DFT results

formula; symmetry; system; functional; density of states within about 0.4 eV of the Fermi level [states/eV per atom]
titanium disilicide; C2/c, #15; Mo incorporated on the Si sublattice (12-fold site), 1 out of 20; r2SCAN; 0.354